1. free-standing (100) slab of tetragonal (P42/nmc) Hf0.5Zr0.5O2 with 8 cation layers, indexed on a 3.6 × 3.6 × 5.2 Å cell, Hf and Zr in alternate planes, with 3 H2O taken up on each face per 37 Å² cell: r²SCAN+rVV10 (remark: not checked against measurements; it may have no barrier to the lower form; only metastable) surface stress along the cell's 5.18 Å edge (positive if tensile) -0.73 N/m, surface stress perpendicular to the cell's 5.18 Å edge (positive if tensile) 2.37 N/m, magnitude of the shear surface stress along the cell's 5.18 Å edge 0.71 N/m